crystal & space group & theory & result & expt. \\
\hline
Mn$_{2}$MoGe & #139 & r2SCAN & largest sphere-integrated spin magnetisation 3.45 Bohr magnetons & - \\
Mn & #229 & r2SCAN & largest sphere-integrated spin magnetisation 3.83 Bohr magnetons & Mn (γ): ordered moment = 2.4 μB (for Mn, antiferromagnetic) \\
TiCoPt$_{2}$ & #123 & r2SCAN & largest sphere-integrated spin magnetisation 1.75 Bohr magnetons & - \\
AlMnSr$_2$S$_5$ & P1 & r2SCAN & largest sphere-integrated spin magnetisation 3.67 Bohr magnetons; relative energy of the lowest-lying non-altermagnetic spin structure (lowest altermagnet taken as zero) -86 meV per magnetic atom & - \\
Li$_{2}$ZnFe(PO$_{4}$)$_{2}$ & #11 & r²SCAN+U & largest sphere-integrated spin magnetisation 3.45 Bohr magnetons & - \\
Ta6W5Fe & Immm & r2SCAN & largest sphere-integrated spin magnetisation 1.66 Bohr magnetons & - \\
Sc4Rh & I4/m & r2SCAN & largest sphere-integrated spin magnetisation 0.15 Bohr magnetons; relative energy of the lowest-lying non-altermagnetic spin structure (lowest altermagnet taken as zero) -4.4 meV per magnetic atom & - \\
Mo4Mn & I4/m & r2SCAN & largest sphere-integrated spin magnetisation 3.38 Bohr magnetons & - \\
FeNiSi & #189 & r2SCAN & largest sphere-integrated spin magnetisation 2.55 Bohr magnetons & - \\
MnPdAu & #8 & r2SCAN & largest sphere-integrated spin magnetisation 4.16 Bohr magnetons & - \\
MnGa$_{2}$TeS$_{3}$ & #1 & r2SCAN & largest sphere-integrated spin magnetisation 4.21 Bohr magnetons & - \\
Mg2NiWO6 & P21/c & r²SCAN+U & largest sphere-integrated spin magnetisation 1.68 Bohr magnetons; relative energy of the lowest-lying non-altermagnetic spin structure (lowest altermagnet taken as zero) -5.7 meV per magnetic atom & - \\
PbMn2Br6 & C2/m & r²SCAN+U+rVV10 & largest sphere-integrated spin magnetisation 4.57 Bohr magnetons & - \\
Sc$_{2}$Ti$_{3}$Co$_{2}$ & #12 & r2SCAN & largest sphere-integrated spin magnetisation 0.79 Bohr magnetons & - \\
ScTiCoRu & P4mm & r2SCAN & largest sphere-integrated spin magnetisation 1.19 Bohr magnetons & - \\
SrAgCrTe$_{3}$ & #11 & r²SCAN+rVV10 & largest sphere-integrated spin magnetisation 3.24 Bohr magnetons & - \\